r2SCAN gives Ag2CuSn in Pmm2 (+1% uniaxial strain along [001]) a lattice constant a of 4.609 Å, a b of 5.981 Å, a unit-cell parameter c of 5.045 Å, a density of 9.506 g/cm³, a mean nearest-neighbour (NN) spacing of 2.843 Å and a minimum distance from Cu to its nearest neighbors of 2.831 Å.
HSE06@PBE predicts that beryllium bromide (BeBr2) in No. 72 (-1.2% uniaxial strain along [001]) has a computed minimum direct energy gap of 6.666 eV.
LDA predicts that intermetallic LiCo2 in No. 194 (no spin) (remark: doubtful) has a D(E) averaged from about 0.4 eV below to about 0.4 eV above E_F of 1.572 states/eV per atom.
Experimentally, unstrained WO3 (P21/c) has a band gap of 2.6 eV. r2SCAN gives ReO3-type tungsten(VI) oxide (-0.5% biaxial strain in the (001) plane) a computed band gap of 0.92 eV.
As measured, Si0.5Ge0.5 (alloy, amorphous) has an optical gap of 1.43 eV (film, hydrogenated a-Si,Ge:H, about 50 at.% Ge, magnetron sputtered, Tauc plot). WC predicts that SiGe in P3m1 has a computed band gap of 0.27 eV.
MACE-MPA-0 (machine-learned potential) gives ordered Sn0.3Si0.7 in No. 160 an incompressibility of 75 GPa.
AM05 predicts that W4Cr in R-3m has a computed band gap of 0.00 eV.
PBEsol predicts that Ni3AlC (nickel aluminum carbide) in No. 221 (remark: doubtful: the average over energy may be far from the value at the Fermi level itself, and can even change the other way) has a D(E) averaged from about 0.2 eV below to about 0.2 eV above E_F of 0.406 states/eV per atom.
PBE+D3(BJ) gives monoclinic indium monoselenide (+2.25% uniaxial strain along [010]) a lowest zone-center optical phonon frequency (negative if imaginary) of 48.12 cm⁻¹.
MACE-MPA-0 (machine-learned potential) predicts that ordered Sn0.25Ge0.75 in No. 186 (+0.5% biaxial strain in the (0001) plane) (remark: without LO-TO splitting) has a highest Γ-point phonon frequency of 237 cm⁻¹.
MACE-MPA-0 (machine-learned potential) gives ordered Mg0.75Zn0.25O in No. 44 (+1% uniaxial strain along [100]) a volume per atom of 11.4 Å³/atom.
PET-OMat-S (machine-learned potential) gives SnSi3 in P-4m2 (on the lattice of GeSi3) a c44 of 50.61 GPa, a Poisson's ratio (Hill) of 0.344, a polycrystalline longitudinal sound velocity of 6.453 km s⁻¹, a transverse wave speed c_T in a polycrystalline solid of 3.151 km s⁻¹ and a Debye temperature (elastic) of 381.2 K.
PBE+D3(BJ) predicts that AgBiO2 (silver bismuth oxide) in No. 166 (+1.5% biaxial strain in the (0001) plane) has a volume per atom of 18.8 Å³/atom.
PBE gives ordered In0.25Al0.75P0.5As0.5 in No. 160 (-2.25% biaxial strain in the (0001) plane) a reciprocal of the direction-averaged inverse hole effective mass of 0.293 m_0.
In the lab, HfC (Fm-3m) shows a shear modulus of 193 GPa (300 K), a Young's modulus of 461 GPa (B1 NaCl, 298 K), a C11 of 500 GPa (B1 NaCl, 298 K), a C12 of 114 GPa (B1 NaCl, 298 K) and a C44 of 180 GPa (B1 NaCl, 298 K). PBEsol gives rock-salt HfC in Fm-3m a D(E) averaged from about 0.2 eV below to about 0.2 eV above E_F of 0.144 states/eV per atom, a VRH shear modulus G of 194.8 GPa, an aggregate Young's modulus Y (VRH) of 466.1 GPa, a c11 of 556.3 GPa, a c12 of 105.0 GPa and a c44 of 176.7 GPa.
PBE gives Ga2AlAsSb2 in No. 44 a volume per atom of 27.9 Å³/atom.
LDA gives InAlO3 (indium aluminum oxide) in No. 160 a volume per atom of 10.6 Å³/atom.
r2SCAN predicts that MnCoNi6 in P4/mmm (remark: doubtful: it includes the strain energy of another functional's geometry) has an E_form of -0.10 eV/atom.
LDA gives MgI2 in R-3m (+3% biaxial strain in the (0001) plane) (remark: without LO-TO splitting) a highest Γ-point phonon frequency of 250 cm⁻¹.
PBEsol predicts that KLaRu2O6 (potassium lanthanum ruthenium oxide) in No. 38 (+1.5% biaxial strain in the (001) plane) has a volume per atom of 12.2 Å³/atom.
PBE+D3(BJ) gives ordered WSe1.5Te0.5 in No. 164 (P-3m1 order with 6% unlike pairs) an energy per atom referenced to the P3m1-ordered phase with 6% unlike pairs of 1.147 meV atom⁻¹.
Stillinger-Weber (force field) predicts that ordered ZnS0.75Se0.25 in No. 156 (+2.4% shear strain between [0001] and [1-100]) has a strain energy E_s of 1.037 meV atom⁻¹ and a stress in shear of 0.699 GPa.
LDA gives BaPbHf2O6 (barium lead hafnium oxide) in No. 123 (-3% biaxial strain in the (001) plane) an ε_⊥ (normal to the (001) plane) of 1.641 %.
PBEsol predicts that ordered AlAs0.5Sb0.5 in No. 115 (+2% biaxial strain in the (001) plane) (remark: without LO-TO splitting) has a highest Γ-point phonon frequency of 344 cm⁻¹.
PBEsol predicts that niobium(V) oxide (Nb2O5) in No. 65 (on the lattice of Sb2O5) has a mean nearest-neighbour (NN) spacing of 1.938 Å and an average distance from the Nb site to its 6 nearest neighbors of 1.992 Å.
PBEsol predicts that rocksalt tantalum mononitride (remark: doubtful) has an energy relative to wurtzite of -150.1 meV atom⁻¹.
PBE+U predicts that Ca6Y2Cr4O15 (calcium yttrium chromium oxide) in No. 5 has a volume per atom of 13.7 Å³/atom.
PBEsol gives YRu3Si2 in P6/mmm (-1% biaxial strain in the (11-20) plane) a lattice constant a of 5.462 Å, a unit-cell parameter c of 3.577 Å, a density of 7.977 g/cm³, a mean nearest-neighbour (NN) spacing of 2.511 Å, a minimum distance from Y to its nearest neighbors of 3.131 Å and a longest Y–neighbour distance in the first coordination sphere of 3.577 Å.
LDA gives Sc4PO4Cl in No. 12 (remark: doubtful) an electron effective mass of 0.83 m_0.
PBEsol gives stannite copper cadmium tin selenide (-2.4% biaxial strain in the (001) plane) an ε_⊥ (normal to the (001) plane) of 3.224 %.
MACE-MPA-0 (machine-learned potential) predicts that YLuSi2O7 in No. 5 has a VRH shear modulus G of 63.67 GPa and an aggregate Young's modulus Y (VRH) of 166.1 GPa.
PBEsol predicts that Ba2SnTiO6 (barium tin titanium oxide) in No. 99 (+4.5% shear strain between [001] and [100]) (remark: doubtful) has a reciprocal of the direction-averaged inverse hole effective mass of 1.120 m_0.